Calculated properties

Compound	Symmetry	System	Method	Remark	Electronic DOS in a window of about ±0.2 eV centered on the Fermi energy [states/eV per atom]
CoNiP	P4/nmm	-1.5% biaxial strain in the (100) plane	SCAN	doubtful: the average over energy may be far from the value at the Fermi level itself, and can even change the other way	0.157